{"formula": "HfSSe", "sg": "C2/m, No. 12", "case": "atomically thin sheet, 5-layer slab", "xc": "HISS", "calculated band gap [eV]": 1.73}
{"formula": "InAlO3", "sg": "R3, No. 146", "case": "Zn on the Al site (ZnAl) (site 2 of 2), 1-in-8 replacement", "xc": "BEEF-vdW", "substitution energy [eV]": 5.62}